1. α-cristobalite SiO2(101) with 4.9 single silanols per nm², band of the torsion of OH bonded to Si (one mode per cell) at the reacting site before the step O-HfCl3* + HCOOH → O-HfCl2(O2CH)* + HCl (earlier: HfCl4 binds at O-H and loses Cl as HCl), 1.6 nm² cell: DFT (PBEsol) (remark: such values missed their lab check in r2SCAN+rVV10) harmonic wavenumber 529 cm-1